- TbPtSb [F-43m]: BEEF-vdW net spin moment 1.97 Bohr magnetons per atom
- La2CoIr3B4C2 [P-4m2, #115]: BEEF-vdW electronic density of states near the Fermi level (within about 0.4 eV) 0.585 states/eV per atom
- Zr2N2O [I4/mmm, #139]: LDA calculated electronic band gap 1.54 eV
- Na2TiN2 [P-3m1]: PET-MAD-S 1.6 (machine-learned potential) formation energy from the elements -0.74 eV per atom
- Ru2VO6 [P4_2/mnm, #136]: LDA (remark: doubtful: it includes the strain energy of another functional's geometry) formation energy from the elements -1.87 eV per atom
- Sr3ZnSb2O9 [P-3m1, #164]: PET-OMat-S (machine-learned potential) lowest optical phonon frequency at Γ (imaginary shown as negative) -116.3 1/cm
- Ca3SO6 [R-3, #148]: r²SCAN formation energy from the elements -2.46 eV per atom
- Pb2AlTaO6 [P4/mmm]: LDA formation energy from the elements -2.74 eV per atom
- C14H24Si2 [C2/m, #12]: HSE06+BSE lowest direct exciton binding energy 2.519 eV, 589 nm refractive index with excitonic contributions included 1.745
- Zr5Ga2C3 [R-3m, #166]: optB86b-vdW (remark: doubtful: it includes the strain energy of another functional's geometry) formation energy from the elements -0.87 eV per atom
- Sc3Sn [Pm-3m, #221]: r²SCAN electronic density of states near the Fermi level (within about 0.2 eV) 2.011 states/eV per atom, Fermi velocity averaged over the Fermi surface 2.051 10⁵ m/s, isotropic shear modulus μ (Hill approximation) 29.59 GPa, polycrystalline Young's modulus (Hill) 77.38 GPa, elastic stiffness constant C11 91.19 GPa, elastic stiffness constant C12 55.02 GPa
- ScAl3BN5 [R3m, #160]: PBEsol cell volume per atom 10.3 A^3/atom